First-principles data

When chemisorbed O on 1 ML Pt/Ir(111) is calculated with r²SCAN (VASP, four layers), the E_ads(O) at 1/4 ML is -0.73 eV and the perpendicular O vibrational frequency at 1/4 ML is 466 cm^-1. We ran BEEF-vdW (VASP, free layers: 3, k points: 12, layers: 6) on chemisorbed O on 1 ML of Rh on Ir-covered Ag(111) strained by +2% and found that its E_ads(O) at 1/4 ML is -2.36 eV and its adsorption energy E_ads of the O added between 1/4 and 1/2 ML is -1.75 eV. When oxygen on a monolayer of Mo on Au on Ag(111) is calculated with the mean of r²SCAN and BEEF-vdW, the E_ads(O) at 1/4 ML is -4.65 eV, the work function shift at 1/4 ML coverage is -0.39 eV and the energy change ΔE for reversing the order of the top two layers beneath an oxygen adlayer is 1.7 eV per atom. When O/Ru/Rh/Ru(0001) at +1% strain is calculated with the mean of r²SCAN and BEEF-vdW, the E_ads(O) at 1/4 ML is -2.93 eV, the adsorption energy E_ads of the O added between 1/4 and 1/2 ML is -2.49 eV, the ΔE_ads(O, 1/2 → 1 ML) is -1.84 eV, the work function shift at 1/4 ML coverage is 0.23 eV, the perpendicular O vibrational frequency at 1/4 ML is 465 cm^-1 and the energy change ΔE for reversing the order of the top two layers beneath an oxygen adlayer is 0.050 eV per atom. When O/Ni/Co/Ni(111) at -2.5% strain is calculated with the mean of r²SCAN and BEEF-vdW, the E_ads(O) at 1/4 ML is -2.06 eV, the adsorption energy E_ads of the O added between 1/4 and 1/2 ML is -0.89 eV, the ΔE_ads(O, 1/2 → 1 ML) is 0.71 eV and the energy change ΔE for reversing the order of the top two layers beneath an oxygen adlayer is -0.083 eV per atom. When chemisorbed O on 1 ML Zn/Os(0001) is calculated with BEEF-vdW (VASP, free layers: 2, k points: 12, layers: 4, spin orbit: False), the E_ads(O) at 1/4 ML is -1.80 eV and the perpendicular O vibrational frequency at 1/4 ML is 399 cm^-1. We ran BEEF-vdW (Quantum ESPRESSO) on oxygen on a monolayer of Mo on Ag on Au(111) and found that its E_ads(O) at 1/4 ML is -4.96 eV. When oxygen on the (110) face of vanadium is calculated with the mean of r²SCAN and BEEF-vdW, the E_ads(O) at 1/4 ML is -5.15 eV, the adsorption energy E_ads of the O added between 1/4 and 1/2 ML is -4.55 eV, the ΔE_ads(O, 1/2 → 1 ML) is -3.59 eV, the work function shift at 1/4 ML coverage is -0.16 eV, the perpendicular O vibrational frequency at 1/4 ML is 504 cm^-1 and the energy change ΔE for reversing the order of the top two layers beneath an oxygen adlayer is 0.00 eV per atom. We ran BEEF-vdW (VASP, free layers: 2, k points: 12, layers: 4, spin orbit: False) on oxygen on a monolayer of Al on Os on Ir(111) at +1% strain and found that its E_ads(O) at 1/4 ML is -4.68 eV and its perpendicular O vibrational frequency at 1/4 ML is 464 cm^-1. When chemisorbed O on 1 ML of Rh on Os-covered Pt(111) strained by +2% is calculated with HSE06 (VASP, free layers: 2, k points: 12, layers: 4), the E_ads(O) at 1/4 ML is -1.73 eV, the adsorption energy E_ads of the O added between 1/4 and 1/2 ML is -1.44 eV and the work function shift at 1/4 ML coverage is 0.95 eV. We ran BEEF-vdW (VASP, free layers: 2, k points: 12, layers: 4) on O* on the Pd(111)-supported Pt monolayer with +3% applied strain and found that its E_ads(O) at 1/4 ML is -1.28 eV and its work function shift at 1/4 ML coverage is 0.16 eV. We ran r²SCAN (VASP, free layers: 2, k points: 12, layers: 6) on O/Hf(0001) at +2% strain and found that its E_ads(O) at 1/4 ML is -6.62 eV and its work function shift at 1/4 ML coverage is -0.36 eV. We ran BEEF-vdW (VASP, free layers: 2, k points: 12, layers: 4) on oxygen on W(110) at +2% strain and found that its E_ads(O) at 1/4 ML is -4.05 eV and its work function shift at 1/4 ML coverage is 0.00 eV. When oxygen on Rh(111) at +3% strain is calculated with r²SCAN (our DFT code, four layers), the E_ads(O) at 1/4 ML is -2.25 eV and the work function shift at 1/4 ML coverage is 0.37 eV. When O/Pd(111) at +1.5% strain is calculated with r²SCAN (VASP, four layers), the E_ads(O) at 1/4 ML is -1.68 eV and the adsorption energy E_ads of the O added between 1/4 and 1/2 ML is -0.91 eV. We ran RPA (VASP) on O/Fe(110) at +2% strain and found that its E_ads(O) at 1/4 ML is -2.98 eV and its adsorption energy E_ads of the O added between 1/4 and 1/2 ML is -2.31 eV.